{"formula": "amorphous In-Ga mixed oxide with a molar In-to-Ga ratio of 1:1", "case": "In atom (bonded to 5 O; 3.31 Å from the defect) at an O vacancy with one H 3.7 Å away (charge -1; as H on metal; the missing O was bonded to 1 In and 2 Ga; the metals nearest to the vacant site are In at 1.5 Å, In at 2.0 Å, In at 2.4 Å, In at 3.3 Å and Ga at 3.3 Å)", "xc": "DFT-r2SCAN", "remark": "such values missed their lab check, which had only other elements; a learned potential made the glass; it may ionize in a larger cell; metals trap two of the electrons, and in HSE06 such forms are almost never as stable as charge +1; the sign means little, as η is near 1", "quadrupole coupling C_Q of ¹¹⁵In [MHz]": 92, "field-gradient asymmetry η": 0.94}
{"formula": "amorphous phase of WO3", "case": "one Ar atom, at the bottleneck of one simulation cell, centered 2.71 Å from the nearest atom of the unperturbed glass, shortest guest–host contact Ar···O 2.97 Å", "xc": "rev-vdW-DF2 on r2SCAN+rVV10 geometries", "remark": "not checked against measurements; a learned potential made the glass; its cells are open ones, with large voids; a lower path may be missing; the top is approximate, as no saddle converged", "barrier to permeation (highest point of the easiest path through the glass, relative to the free gas) [eV]": -0.07, "barrier to diffusion (highest point of the easiest path through the glass, relative to the lowest site) [eV]": 0.15}
{"formula": "a-InGaZnO (In:Ga:Zn = 2:1:1)", "case": "Zn atom (bonded to 5 O; 3.64 Å from the defect) at interstitial H (charge +1; as a hydroxyl; nearest metals Zn at 2.5 Å, In at 2.5 Å, Ga at 2.7 Å, In at 2.7 Å and In at 2.9 Å)", "xc": "LAK on r2SCAN geometries", "remark": "such values missed their lab check; a learned potential made the glass; includes a lasting rearrangement of the glass", "quadrupole coupling C_Q of ⁶⁷Zn [MHz]": 14.8}
{"formula": "Si2N2O", "sg": "Cmc21", "case": "bismuth atom occupying a silicon lattice site, charge -2, spin 1/2, about C1 symmetry, nucleus: O with 2 Si at 1.64 Å, 2.82 Å from the atom with the most spin", "xc": "r2SCAN on HSE06 geometries", "remark": "this charge is never the stable one", "quadrupole coupling eQVzz/h of ¹⁷O [MHz]": -5.48, "net spin on the atom (in its Voronoi cell) [electrons]": 0.025}